Calculations on a Mn-on-C substitution in 3C-SiC [#216] (charge state +1, 2 unpaired electrons, off-site Mn resembling a vacancy-interstitial pair) with r2SCAN + T-matrix (remark: not checked against measurements; the defect's scattering is probably a little low; a charged defect's resonance can depend on the cell's size; leaves out scattering by the defect's spin or reorientation) yield a minimum resonant phonon-scattering frequency, sharp or broad, from the phase shifts δ(ω) of 4.8 THz.

With PBEsol (partly with r2SCAN force constants) + T-matrix, we obtain for interstitial Mg in BN [F-43m] (charge +2) (remark: not checked against measurements; the defect's scattering is probably a little low; a charged defect's resonance can depend on the cell's size; from a small supercell, whose images affect the defect strongly) a minimum resonant phonon-scattering frequency, sharp or broad, from the phase shifts δ(ω) of 9.1 THz.

With r2SCAN + T-matrix, we obtain for an interstitial Si atom in wurtzite GaN [#186] (q = +2) (remark: not checked against measurements; the defect's scattering is probably a little low; a charged defect's resonance can depend on the cell's size; its structure depends on the supercell's size) a minimum resonant phonon-scattering frequency, sharp or broad, from the phase shifts δ(ω) of 3.2 THz.

Calculations on a Sn-on-P substitution in c-BP (q = -1) with HSE06 (partly with r2SCAN force constants) + T-matrix (remark: not checked against measurements) yield a minimum resonant phonon-scattering frequency, sharp or broad, from the phase shifts δ(ω) of 4.4 THz.

Calculations on a Sr-on-Ga substitution in β-Ga2O3 [#12] (charge state -1, on the octahedral gallium site) with HSE06 (partly with r2SCAN force constants) + T-matrix (remark: not checked against measurements; the defect's scattering is probably a little low; a charged defect's resonance can depend on the cell's size) yield a minimum resonant phonon-scattering frequency, sharp or broad, from the phase shifts δ(ω) of 2.2 THz.

With r2SCAN + T-matrix, we obtain for an Au-on-Si substitution in zinc-blende Ge0.5Si0.5 [#216] (ordered host, defect in charge state -1) (remark: not checked against measurements; rough, as its electronic state depends on the k-points; the real, disordered material conducts heat much less well; sensitive to a small gap between the defect's levels) a minimum resonant phonon-scattering frequency, sharp or broad, from the phase shifts δ(ω) of 1.5 THz.

Calculations on C on Si's site in beta-Si3N4 [P63/m] (charge -2, C relaxed off the site) with r2SCAN + T-matrix (remark: not checked against measurements; the defect's scattering is probably a little low; a charged defect's resonance can depend on the cell's size; this method makes the pure crystal's conductivity far too high) yield a minimum resonant phonon-scattering frequency, sharp or broad, from the phase shifts δ(ω) of 6.5 THz.

With r2SCAN + T-matrix, we obtain for a vacancy on the O sublattice of α-Al2O3 [#167] (q = +2) (remark: not checked against measurements; the defect's scattering is probably a little low; a charged defect's resonance can depend on the cell's size; a lower structure may have been missed; this charge state may not be the stable one) a minimum resonant phonon-scattering frequency, sharp or broad, from the phase shifts δ(ω) of 8.9 THz.

Calculations on an Al substitutional in diamond (C) (+1 charge state with 2 unpaired e⁻) with PBEsol (partly with r2SCAN force constants) + T-matrix (remark: not checked against measurements; leaves out scattering by the defect's spin or reorientation; rough, as its spin state depends on the k-points) yield a minimum resonant phonon-scattering frequency, sharp or broad, from the phase shifts δ(ω) of 10 THz.

Calculations on a W-on-Ga substitution in rhombohedral GaInZnO4 [#160] (ordered host, defect in charge state +3) with PBEsol (partly with r2SCAN force constants) + T-matrix (remark: not checked against measurements; the defect's scattering is probably a little low; a charged defect's resonance can depend on the cell's size; the real, disordered material conducts heat much less well) yield a minimum resonant phonon-scattering frequency, sharp or broad, from the phase shifts δ(ω) of 2.4 THz.

With PBEsol (partly with r2SCAN force constants) + T-matrix, we obtain for B on Mg's site in MgO [Fm-3m] (neutral, 1 unpaired electron, B relaxed off the site) (remark: not checked against measurements; leaves out scattering by the defect's spin or reorientation) a minimum resonant phonon-scattering frequency, sharp or broad, from the phase shifts δ(ω) of 6.4 THz.

With PBEsol (partly with r2SCAN force constants) + T-matrix, we obtain for a C-on-O substitution in monoclinic HfO2 (C relaxed away from the three-coordinate oxygen site, resembling a vacancy–interstitial complex, +4 charge state) (remark: not checked against measurements; the defect's scattering is probably a little low; a charged defect's resonance can depend on the cell's size; the host's anharmonic force constants fit less well than usual) a minimum resonant phonon-scattering frequency, sharp or broad, from the phase shifts δ(ω) of 2.9 THz.

Calculations on Zn on Al's site in zinc-blende AlP [F-43m] (charge -1) with PBEsol (partly with r2SCAN force constants) + T-matrix (remark: not checked against measurements; the defect's scattering is probably a little low; a charged defect's resonance can depend on the cell's size) yield a minimum resonant phonon-scattering frequency, sharp or broad, from the phase shifts δ(ω) of 2.9 THz.

Calculations on a La-on-In substitution in zinc-blende InAs [#216] (zero net charge) with r2SCAN + T-matrix (remark: not checked against measurements; the host's gap nearly or wholly closes in this functional) yield a minimum resonant phonon-scattering frequency, sharp or broad, from the phase shifts δ(ω) of 0.98 THz.

With HSE06 (partly with r2SCAN force constants) + T-matrix, we obtain for a Se-on-O substitution in bixbyite In2O3 [#206] (zero net charge) (remark: not checked against measurements) a minimum resonant phonon-scattering frequency, sharp or broad, from the phase shifts δ(ω) of 2.2 THz.

With r2SCAN + T-matrix, we obtain for a Ga-on-In substitution in wurtzite InN [#186] (zero net charge) (remark: not checked against measurements) a minimum resonant phonon-scattering frequency, sharp or broad, from the phase shifts δ(ω) of 4.7 THz.

Calculations on an interstitial Si atom in zinc-blende BAs (q = +2) with HSE06 (partly with r2SCAN force constants) + T-matrix (remark: not checked against measurements; from a small supercell, whose images affect the defect strongly) yield a minimum resonant phonon-scattering frequency, sharp or broad, from the phase shifts δ(ω) of 5.2 THz.

Calculations on a Be-on-In substitution in zinc-blende InP (q = -1) with r2SCAN + T-matrix (remark: not checked against measurements; the defect's scattering is probably a little low; a charged defect's resonance can depend on the cell's size) yield a minimum resonant phonon-scattering frequency, sharp or broad, from the phase shifts δ(ω) of 3.2 THz.

With PBEsol (partly with r2SCAN force constants) + T-matrix, we obtain for a Nb-on-Zn substitution in wurtzite ZnO (q = +3) (remark: not checked against measurements; the defect's scattering is probably a little low; a charged defect's resonance can depend on the cell's size; the change in the bonds probably reaches beyond the atoms calculated) a minimum resonant phonon-scattering frequency, sharp or broad, from the phase shifts δ(ω) of 2.0 THz.

With PBEsol (partly with r2SCAN force constants) + T-matrix, we obtain for a Ga-on-Be substitution in wurtzite BeO (q = -1) (remark: not checked against measurements; the defect's scattering is probably a little low; a charged defect's resonance can depend on the cell's size) a minimum resonant phonon-scattering frequency, sharp or broad, from the phase shifts δ(ω) of 3.1 THz.

With r2SCAN + T-matrix, we obtain for Ca on Ga's site in zinc-blende GaAs [F-43m] (charge -1) (remark: not checked against measurements; the defect's scattering is probably a little low; a charged defect's resonance can depend on the cell's size) a minimum resonant phonon-scattering frequency, sharp or broad, from the phase shifts δ(ω) of 1.4 THz.

Calculations on an Au substitutional in Si-I (q = -1) with HSE06 (partly with r2SCAN force constants) + T-matrix (remark: not checked against measurements; rough, as its electronic state depends on the k-points; the force constants are rough) yield a minimum resonant phonon-scattering frequency, sharp or broad, from the phase shifts δ(ω) of 1.8 THz.